{"formula": "NaBeAs", "sg": "P63/mmc", "xc": "Boltzmann equation in r2SCAN", "proportion of κL due to wave-like phonon tunnelling at room temperature (Boltzmann equation, r2SCAN) [%]": 0.88, "ratio of largest to smallest principal lattice thermal conductivity at room temperature from the phonon Boltzmann equation at the r²SCAN level": 4.70, "minimum principal component of κph(300 K) from the BTE at the r²SCAN level [W/mK]": 3.00, "r2SCAN BTE mode-averaged phonon linewidth normalized by frequency at room temperature [%]": 1.23, "r2SCAN direction-averaged lattice thermal conductivity κL at room temperature [W/mK]": 10.4}
{"formula": "orthorhombic Sc2S3", "sg": "Fddd, orthorhombic", "xc": "Boltzmann equation in r2SCAN+rVV10", "relative coherence contribution to the lattice thermal conductivity at room temperature (dispersion-corrected r2SCAN) [%]": 6.41, "ratio of largest to smallest principal lattice thermal conductivity at room temperature from the phonon Boltzmann equation at the r²SCAN level": 1.08, "minimum principal component of κph(300 K) from the BTE at the r²SCAN level [W/mK]": 5.65, "mode-averaged phonon linewidth normalized by frequency at room temperature in r2SCAN with van der Waals corrections [%]": 1.1, "average κL at room temperature (BTE, r2SCAN) [W/mK]": 5.88}